Calculated properties

I4/mcm Mo5Si3(110) on Fm-3m GeTe(110) by r2SCAN+rVV10 -> shortest interatomic distance across the interface 2.48 angstrom, interfacial dipole energy 0.120 eV
bcc Nb(110) on top of cubic CsCl(110) by r2SCAN+rVV10 -> shortest interatomic distance across the interface 2.67 angstrom, interfacial dipole energy 3.37 eV
hexagonal Mg(0001) on top of half-Heusler YPtSb(110) by r2SCAN+rVV10 -> shortest interatomic distance across the interface 2.66 angstrom, interfacial dipole energy 0.220 eV
orthorhombic Co2Si(001) on top of orthorhombic Rb2PtS2(001) by r2SCAN+rVV10 -> shortest interatomic distance across the interface 3.30 angstrom, interfacial dipole energy 2.90 eV